r2SCAN meta-GGA predicts that neutral Ta_V in Ta2VFe3 (space group #166) (24-atom cell) (remark: doubtful) has a D(E) averaged from about 0.4 eV below to about 0.4 eV above EF of 0.811 states/eV per atom, a spin polarisation near the Fermi level of 14.30 %, a total spin magnetic moment of the cell of 22.2 Bohr magnetons and a largest local spin magnetic moment μ_spin of 2.289 Bohr magnetons.

TM gives θ-tantalum mononitride a D(E) averaged from about 0.4 eV below to about 0.4 eV above EF of 0.047 states/eV per atom.